trigonal Sc5Ti4N7 [P-3m1, No. 164] / r2SCAN meta-GGA / mass density 4.50 g/cm^3 / energy relative to competing phases 71 meV atom⁻¹ / cohesive energy (E_coh) 6.36 eV/atom / electronic DOS g(E_F) 0.25 per eV per atom
NaAgF2 [R-3m] / r2SCAN meta-GGA / mass density 5.29 g/cm^3 / energy relative to competing phases 9 meV atom⁻¹ / cohesive energy (E_coh) 3.47 eV/atom